DFT results

Cu2HgSiS2Se2 in Fmm2 | DFT (PBEsol) | ΔE_f -0.4 eV/atom
Rb2LiAsF6 in Fm-3m | DFT (PBEsol) | ΔE_f -2.6 eV/atom
ordered AlP0.5As0.5 in P1 | DFT (PBEsol) | ΔE_f -0.5 eV/atom
Mn3Fe7Pt2Pd2 in P4mm | GAM (remark: not the ground state; doubtful: it includes the strain energy of another functional's geometry) | ΔE_f 0.0 eV/atom
KIrS2 in P-3m1 | hybrid DFT (HSE06) | ΔE_f -0.9 eV/atom
TiPtCoCu in Pmmm | DFT (PBEsol) | ΔE_f -0.5 eV/atom
Pt5PdZn4 in P4/mmm | DFT (r2SCAN) | ΔE_f -0.5 eV/atom
MgSn2Se3 in C2/c | MACE-MPA-0 (machine-learned potential) | ΔE_f -0.7 eV/atom
CsGeI2Br in Pmmm | PBEsol+D3(BJ) | ΔE_f -1.3 eV/atom
C25H23NO in C2 | PBEsol+D3 (remark: doubtful: it includes the strain energy of another functional's geometry) | ΔE_f 0.0 eV/atom
Ti5Au in P4/mmm | DFT (r2SCAN) (remark: doubtful: it includes the strain energy of another functional's geometry) | ΔE_f -0.1 eV/atom
Cs2AgCuTe2 in P-6m2 | hybrid DFT (HSE06) | ΔE_f -0.8 eV/atom
In2AlBN4 in Pm | DFT (LDA) (remark: doubtful: it includes the strain energy of another functional's geometry) | ΔE_f -0.8 eV/atom
IrAl8 in I4/mmm | hybrid DFT (HSE06) | ΔE_f -0.2 eV/atom
Nb2PtNi3 in Pmm2 | DFT (PBEsol) | ΔE_f -0.4 eV/atom
Cu2MnGa in Fm-3m | RPA@PBEsol (remark: doubtful: it includes the strain energy of another functional's geometry) | ΔE_f -0.1 eV/atom
Ba4Ga6O12S in I-43m | DFT (r2SCAN) | ΔE_f -2.4 eV/atom
Sc2ZrCo3 in P4/mmm | DFT (r2SCAN) (remark: doubtful) | ΔE_f -0.4 eV/atom
Zr4FeCu3 in Pmmm | MACE-MPA-0 (machine-learned potential) | ΔE_f -0.1 eV/atom
Hf2RhHg3 in P4mm | OFR2 | ΔE_f -0.2 eV/atom
Fe2PtAgNi4 in P4/mmm | DFT (r2SCAN) | ΔE_f 0.0 eV/atom
Pd2CoNiGe2 in P-4m2 | DFT (PBEsol) | ΔE_f -0.4 eV/atom
ordered Mg0.5Zn1.5CuSi in P3m1 | DFT (LDA) (remark: doubtful: it includes the strain energy of another functional's geometry) | ΔE_f 0.0 eV/atom
Hf2ZrSnS8 in P-1, P-1 order | N12 (remark: doubtful: it includes the strain energy of another functional's geometry) | ΔE_f -1.2 eV/atom